Simulation summary

formula	space group	system	functional	remark	result
Ge3Si3N8	P31c	-	MS2	-	hole mass (harmonic mean over directions) 1.390 m_e
Li2TiWF12 (lithium titanium tungsten fluoride)	R-3m	(0001) in-plane biaxial strain of +3%, no out-of-plane cell relaxation	PBE+D3(BJ)	doubtful	hole mass (harmonic mean over directions) 6.914 m_e
Al4P3N	P-43m	-	r²SCAN	-	hole mass (harmonic mean over directions) 0.414 m_e; shear modulus (Hill average) 63.21 GPa; Young's modulus (Hill average) 158.9 GPa; elastic constant C11 167.1 GPa; elastic constant C12 80.03 GPa
KZnCO3F	P-6m2	on the lattice of KCdCO3F	r2SCAN+rVV10	doubtful	hole mass (harmonic mean over directions) 2.638 m_e